According to r2SCAN with independent particles and HSE06's gap, at 589 nm, ScSBr [Cmcm, no. 63] has a refractive-index anisotropy Δn at 589 nm (when below the direct energy gap) of 0.210 and an index of refraction at λ = 589 nm (if hν is below the direct bandgap) of 2.26.
At the r2SCAN with independent particles and HSE06's gap, at 589 nm level, NaMg2TcN4 [Pmn21] shows a refractive-index anisotropy Δn at 589 nm (when below the direct energy gap) of 0.038 and an index of refraction at λ = 589 nm (if hν is below the direct bandgap) of 2.53.
According to r2SCAN with independent particles and HSE06's gap, at 589 nm, Na$_{2}$BaTi$_{2}$N$_{4}$ [I4$_{1}$/acd, no. 142] has a refractive-index anisotropy Δn at 589 nm (when below the direct energy gap) of 0.106 and an index of refraction at λ = 589 nm (if hν is below the direct bandgap) of 2.52.
At the r2SCAN+rVV10 with independent particles and HSE06's gap, at 589 nm level, Cd$_{2}$Cl$_{5}$(CN) [Cm, no. 8] shows a refractive-index anisotropy Δn at 589 nm (when below the direct energy gap) of 0.600 and an index of refraction at λ = 589 nm (if hν is below the direct bandgap) of 1.84.
According to r2SCAN with independent particles and HSE06's gap, at 589 nm, K$_{2}$SrZn$_{2}$O$_{4}$ [C2/m, no. 12] has a refractive-index anisotropy Δn at 589 nm (when below the direct energy gap) of 0.111 and an index of refraction at λ = 589 nm (if hν is below the direct bandgap) of 1.80.
At the r2SCAN with independent particles and HSE06's gap, at 589 nm level, CdGeS$_{3}$ [I$\bar{4}$2d, no. 122] shows a refractive-index anisotropy Δn at 589 nm (when below the direct energy gap) of 0.073 and an index of refraction at λ = 589 nm (if hν is below the direct bandgap) of 2.42.
According to r2SCAN with independent particles and HSE06's gap, at 589 nm, TiGeO$_{3}$ [R$\bar{3}$, no. 148] has a refractive-index anisotropy Δn at 589 nm (when below the direct energy gap) of 0.216 and an index of refraction at λ = 589 nm (if hν is below the direct bandgap) of 2.41.
According to r2SCAN+rVV10 with independent particles and HSE06's gap, at 589 nm, Hg$_{3}$Nb$_{2}$O$_{2}$F$_{8}$ [Cm, no. 8] has a refractive-index anisotropy Δn at 589 nm (when below the direct energy gap) of 3.447 and an index of refraction at λ = 589 nm (if hν is below the direct bandgap) of 3.41.